DFT results

Formula	Space group	System	Method	Remark	Softest optical mode frequency at q = 0 (negative if unstable) [1/cm]
trigonal Al2AsSb	#156	+1% (0001) biaxial strain	PBEsol	-	51.95
Ga2PAs	R3m	on the lattice of In2PAs	r2SCAN+D4	-	79.16
trigonal MgGe2ZrO5	#156	+1.5% (0001) biaxial strain	r2SCAN+rVV10	-	17.64
beta-tin Si	-	uniaxially strained by +4.5% along [110], zero transverse strain	PBE	-	134.4
rhombohedral Al2Fe3Mo3	#166	-	MACE-MPA-0 (machine-learned potential)	-	92.61
trigonal Ga2BaH2	#164	+3% [0001] uniaxial strain	PET-MAD-S 1.6 (machine-learned potential)	-	94.08
TaW	Cmmm	-4.5% uniaxial strain along [010]	EAM (force field)	-	104.6
monoclinic AlSbP2Cl2	#10	-	SevenNet-l3i5 (machine-learned potential)	doubtful: it relaxed to a cell whose proportions differ from the given one's by over 8%	-56.05